Simulation summary

OH-terminated amorphous SiO2 (4.1 OH nm⁻²), reaction [C4H10O2Si]H* + Ru(EtCp)2 → [C4H10O2Si]Ru(EtCp)* + EtCpH (Ru(EtCp)2 = bis(ethylcyclopentadienyl)ruthenium) at a full inhibitor layer of butyltrihydroxysilane (bound by Si(nBu)(OH)3 + H* → SiC4H11O2* + H2O; 2.8 per nm²), less one molecule per cell,, surface cell area 1.45 nm²; ωB97M-V//r2SCAN+rVV10 (remark: not checked against measurements; one patch of a glass that a learned potential made; the slab has a lower form); reaction energy (from the separated reactants to the adsorbed products): 0.27 eV
bare (110) face of tungsten, reaction Ta(NtBu)(NMe2)3 → Ta(NtBu)(NMe2)2* + NMe2* (Ta(NtBu)(NMe2)3 = (tert-butylimido)tris(dimethylamido)tantalum) at a full inhibitor layer of butanethiol (bound by BuSH → C4H9* + S* + ½ H2; 2.7 per nm²), less one molecule per cell,, surface cell area 1.48 nm²; rev-vdW-DF2//r2SCAN+rVV10 (remark: not checked against measurements; the inhibitors move aside, over an unknown barrier); reaction energy (from the separated reactants to the adsorbed products): -0.91 eV
bond scission of adsorbed SiHCH3 that gives CH3* and SiH* on Si-terminated MoSi2(112) with the tetragonal crystal structure; rev-vdW-DF2 (remark: not checked against measurements; the surface itself rearranges); reaction energy (each species adsorbed separately): -0.26 eV
the reaction cyclo[C(CH2CH3)CH2CH2CH2CH]* → cyclo[C(CH2CH3)CH2CH2CHCH]* + H* on Si-terminated CoSi2(111); rev-vdW-DF2 (remark: not checked against measurements); reaction energy (each species adsorbed separately): -0.08 eV
a-SiC:H with 42 at.% H (modeled as Si40C44H60), reaction Si-CH3 + HCl → Si-Cl + CH4 of one molecule with one Si-CH3 bond, at one 1.89 Å bond picked as typical, with the attacked Si bonded to 3 C and 1 Si, and the leaving C to 3 H and 1 Si at angles of 107°, 107° and 119° to the bond; r2SCAN on r2SCAN+rVV10 geometries (remark: the same calculation in r2SCAN+rVV10 missed its lab check on reaction energies; the glass is a bond-switching model); reaction energy (from the free gas and the empty glass, with the by-product removed to the gas, negative if favourable): -1.30 eV
a-Si3N4 slab terminated by NH2 (4.3 nm⁻²) and NH (4.3 nm⁻²), reaction Mo(C6H6)2 → Mo(C6H6)* + C6H6 at a full inhibitor layer of acetylacetone (enol) (bound by Hacac + NH2* → C5H7O2* + NH3; 3.4 per nm²), less one molecule per cell,, surface cell area 1.16 nm²; optB88-vdW//r2SCAN+rVV10 (remark: not checked against measurements; a structure isn't fully relaxed; its edge-sharing tetrahedra may be unusually reactive; one patch of a glass that a learned potential made; the slab has a lower form); reaction energy (from the separated reactants to the adsorbed products): 1.10 eV
CH2NH2* → CH2NH* + H* on the Al-terminated Al3Ti(110) surface; optB88-vdW//rev-vdW-DF2 (remark: not checked against measurements); reaction energy (each species adsorbed separately): 0.10 eV
cyclo[CH(SiH)CHCHCHCH]* -> (Cp)* + SiH* on Co/Si-terminated CoSi(100); r2SCAN+rVV10//rev-vdW-DF2 (remark: not checked against measurements; the slab's lower magnetic state isn't used); reaction energy (each species adsorbed separately): 0.47 eV